DFT results

At the PET-OMat-S (machine-learned potential) level, the (1 0 0) surface plane of In2GaAs3 [Cmc2_1] (film thickness 12.3 Å) shows a surface energy γ of 0.4 J/m^2.
At the PET-OMat-S (machine-learned potential) level, the (0 0 1) surface plane of Ti2TaCo3 [Imma] (film thickness 11.8 Å) shows a surface energy γ of 2.0 J/m^2.
At the r2SCAN level, the (10-11) surface plane of MgRh2Bi4 [R-3m] (film thickness 3.9 Å) shows a surface energy γ of 0.5 J/m^2.
At the PET-MAD-S 1.6 (machine-learned potential) level, the (11-20) surface plane of TiNb3C2As2 [P3m1] (film thickness 4.9 Å) shows a surface energy γ of 2.4 J/m^2.